Simulation summary

We ran ωB97X-D3(BJ) on the reactant complex of the gas-phase protolysis Ta(CH3)3Cl2 + N2H4 → Ta(NH2NH)(CH3)2Cl2 + CH4 (singlet) and found that its length of the Ta–C bond that is cleaved in the reaction is 2.18 angstrom, its Ta-C Mayer bond order (bond broken by the reaction) is 1.10, its length of the H–N bond that is cleaved in the reaction is 1.01 angstrom, its H-N Mayer bond order (bond broken by the reaction) is 0.94, its Ta–N distance (bond formed in the reaction) is 2.32 angstrom and its Mayer bond order (MBO) of the Ta–N bond created during the reaction is 0.75.